Simulation summary

According to hybrid DFT (HSE06), Ba2PbSc4O9 (space group R-3m) has a heat of formation of -3.12 eV atom⁻¹.